First-principles data

At the PBEsol level, MnFe2Ni9 [P-3m1] (+0.75% uniaxial strain parallel to [1-100]) shows a density of states within about 0.4 eV of the Fermi level of 0.844 states/eV per atom, a spin polarisation near the Fermi level of -35.02 %, a largest spin moment on one atom of 3.188 μB, an energy relative to the unstrained cell of 0.547 meV/atom and a uniaxial stress, positive in tension of 2.179 GPa. At the PBE level, Rb4Au7Sn2 [R-3m] ((11-20) in-plane biaxial strain of +0.75%) shows a density of states within about 0.4 eV of the Fermi level of 0.263 states/eV per atom, an energy relative to the unstrained cell of 0.545 meV/atom and a mean in-plane stress, positive in tension of 0.348 GPa. According to PBE+D3(BJ), Ga2Al2Sb3P [P3m1] ((0001) in-plane biaxial strain of +1.5%) has a computed band gap of 0.00 eV. According to GFN1-xTB (tight binding), In4PAs3 [R3m] has an elastic constant C44 of 13.09 GPa, a Poisson's ratio (Hill average) of 0.373, a Vickers hardness (empirical estimate) of 2.354 GPa, a longitudinal speed of sound in a polycrystal of 3.783 km/s, a transverse speed of sound in a polycrystal of 1.705 km/s and an elastic Debye temperature of 189.2 K. At the PBE level, AuCuNiSn [Pmn21] shows a volume of 15.6 Å³/atom. According to LDA, CuIn2SnO6 [P-6m2] has a magnetic moment of 0.10 μB/atom. According to PBE, ZnLa2TiO6 [R-3] has a lowest optical phonon at the zone centre (negative if imaginary) of -41.67 cm⁻¹, a mean electronic relative permittivity of 5.592, a long-wavelength refractive index (mean over directions) of 2.365 and a birefringence (extraordinary less ordinary index) of -0.087. At the r2SCAN level, Ti4GeSi7 [C2] (+2% uniaxial strain parallel to [001]) (remark: doubtful: the average over energy may be far from the value at the Fermi level itself, and can even change the other way) shows a density of states within about 0.4 eV of the Fermi level of 0.334 states/eV per atom. At the r2SCAN level, Y2Pd2Pb [P4/mbm] (remark: doubtful) shows a density of states within about 0.2 eV of the Fermi level of 0.497 states/eV per atom. At the PBEsol level, RhCd [P6_3/mmc] shows a resistivity times mean free path, ρλ (in the basal plane) of 21.38 10⁻¹⁶ Ω m² and a resistivity times mean free path, ρλ (along c) of 4.225 10⁻¹⁶ Ω m². At the MACE-MPA-0 (machine-learned potential) level, HfZr3O8 [C222] ((001) in-plane biaxial strain of +2.25%) shows an energy relative to the unstrained cell of 7.971 meV/atom and a mean in-plane stress, positive in tension of 3.791 GPa. According to PBE, a sheet of Fe2SbCl has a density of states within about 0.2 eV of the Fermi level of 0.477 states/eV per atom, a spin polarisation near the Fermi level of 4.81 % and a largest spin moment on one atom of 2.646 μB.